r²SCAN predicts that a manganese-for-titanium substitution (15-fold site) in Ti5Sn3 (space group P6_3/mcm) (1 in 20) has an energy of substitution of 0.74 eV.
HSE06 gives an indium-for-calcium substitution (site 3 of 3) in breyite (CaSiO3) (space group P-1) (1 in 6) an energy of substitution of 5.37 eV.
PET-MAD-S 1.6 (machine-learned potential) gives a platinum-for-palladium substitution (site 2 of 4) in Pd9Au2Zn (space group P4/mmm) (1 in 36) an energy of substitution of 0.06 eV.
rev-vdW-DF2 gives a zinc-for-nickel substitution in BaNi2Al9 (space group P6/mmm) (1 in 4) (remark: doubtful: it includes the strain energy of another functional's geometry) an energy of substitution of 2.75 eV.
HSE06 gives Pb substituting for Na in Rb2Na2ThO4 (space group C2/m) (1 in 6) (remark: doubtful: it includes the strain energy of another functional's geometry) an energy of substitution of 1.55 eV.
GGA-PBEsol gives an arsenic-for-tin substitution (5-fold site) in LaNiAuSn2 (space group Cmme) (1 in 12) an energy of substitution of -0.17 eV.
GGA-PBEsol gives an iron-for-silicon substitution in β-SiC (1 in 27) an energy of substitution of 3.43 eV.
GGA-PBEsol gives Sr substituting for Ca in BaCaIr2N2 (space group P-4m2) (1 in 4) an energy of substitution of 0.33 eV.
HSE06 gives a molybdenum-for-copper substitution in rhombohedral perovskite LaCuO3 (1 in 8) (remark: doubtful: the cells may differ in a second way, such as a distortion that only some of them made, so their differences needn't come from the stated change) an energy of substitution of -9.40 eV.
mBEEF gives Bi substituting for Sn in Mg2SnZnO4 (space group Pm) (1 in 4) (remark: doubtful: it includes the strain energy of another functional's geometry) an energy of substitution of 1.59 eV.
GGA-PBEsol predicts that Sc substituting for Ga in Ga2Te5 (space group I4/m) (1 in 8) has an energy of substitution of -1.44 eV.
r2SCAN+rVV10 predicts that Ge substituting for O (site 1 of 2) in Ta2VO6 (space group P42/mnm) (1 in 24) (remark: not the ground state) has an energy of substitution of 9.41 eV.
HSE06 gives Nb substituting for Mo in A15 Mo3Pt (space group Pm-3n) (1 in 24) (remark: doubtful: it includes the strain energy of another functional's geometry) an energy of substitution of -0.75 eV.
BEEF-vdW gives a lead-for-indium substitution in Ag7In (space group Fm-3m) (1 in 4) (remark: doubtful: it includes the strain energy of another functional's geometry) an energy of substitution of 0.64 eV.
r²SCAN predicts that O substituting for B in AlB2-type TaB2 (space group P6/mmm) (1 in 16) (remark: doubtful) has an energy of substitution of 0.74 eV.
LDA predicts that a bismuth-for-tin substitution in SrMg6Sn2 (space group P4/mmm) (1 in 8) (remark: doubtful: it includes the strain energy of another functional's geometry) has an energy of substitution of 0.03 eV.
r2SCAN+rVV10 gives a tantalum-for-hafnium substitution (13-fold site) in Hf3Te2 (space group I4/mmm) (1 in 15) an energy of substitution of 0.94 eV.
r2SCAN+D3(BJ)-ATM gives a sulfur-for-antimony substitution (site 1 of 2) in In5AlP4Sb2 (space group P3m1) (1 in 6) (remark: doubtful: it includes the strain energy of another functional's geometry) an energy of substitution of -0.80 eV.
HSE06 gives a tungsten-for-gold substitution in β-Ti3Au (space group Pm-3n) (1 in 8) an energy of substitution of 2.03 eV.
HSE06 predicts that an indium-for-aluminum substitution in ZnAl2Te4 (space group P-42m) (1 in 8) has an energy of substitution of 0.33 eV.
MACE-MPA-0 (machine-learned potential) gives a magnesium-for-titanium substitution in Ti2MoCu (space group P4/mmm) (1 in 16) an energy of substitution of 0.86 eV.
HSE06 gives K substituting for Cs in CsCl2 (space group I4/mmm) (1 in 10) an energy of substitution of 0.15 eV.
vdW-DF2 gives a platinum-for-aluminum substitution (site 4 of 7) in MoAl4 (space group Cm) (1 in 24) (remark: doubtful: this method may have relaxed the cell to another structure than the given one) an energy of substitution of -1.10 eV.
r²SCAN predicts that a niobium-for-tantalum substitution in TaW7 (space group P-4m2) (1 in 4) has an energy of substitution of 0.13 eV.